Calculated properties

trigonal Ca<sub>2</sub>TiF<sub>6</sub> [P-3m1]; HSE; calculated E<sub>gap</sub>: 3.2 eV
tetragonal Ba<sub>2</sub>LaCu<sub>3</sub>O<sub>6</sub> [P4/mmm]; r²SCAN; formation energy: -2.1 eV per atom
hexagonal Sc<sub>2</sub>CuP<sub>2</sub> [P6<sub>3</sub>/mmc]; GGA-PBE; total magnetic moment per atom: 0.0 μB/atom
tetragonal CrCoPt<sub>2</sub> [P4/mmm]; r²SCAN; formation energy: -0.3 eV per atom